Computed values

[r2SCAN+D3(BJ)-ATM] W2Mo2Se7Te in P3m1, V_Se^0 center (site 5 of 7), relative to the pure elements, supercell of 36 atoms: E_form = 3.43 eV
[DFT (PBE)] KAu4Sn2 in I4/mcm: formation enthalpy = -0.25 eV atom⁻¹
[rigid-ion Morse (force field)] rutile-type ZrO2 in P42/mnm, (100) surface, 9.7 Å film: surface energy per unit area = 2.51 J/m^2 [observed: ZrO2 (monoclinic, P21/c): mean surface energy 1.9 J/m² (surface enthalpy, derived from calorimetric data)]
[HSE06@PBE] Cs3HF2 (001) surface in Immm, d_slab = 19.2 Å: calculated smallest direct gap = 3.676 eV
[DFT (PBEsol)] Sc2InN3 in C2/m, (100) surface, 9.6 Å film: mean distance to the closest neighbouring atom = 2.168 Å, slab thickness between the outermost nuclei = 7.773 Å, min. internuclear distance = 2.063 Å
[PBE+D3] anticotunnite Rb2S (010) surface, d_slab = 7.6 Å (remark: doubtful: it includes the strain energy of another functional's geometry): surface energy per unit area = 0.47 J/m^2
[r2SCAN meta-GGA] WFe2B3 in Amm2, V_B^0 center (site 2 of 4), relative to the pure elements, supercell of 36 atoms (remark: doubtful: it includes the strain energy of another functional's geometry): E_form = 0.79 eV
[DFT (PBEsol)] LiNiSSe (11-20) surface in P3m1, d_slab = 3.5 Å: surface energy per unit area = 0.47 J/m^2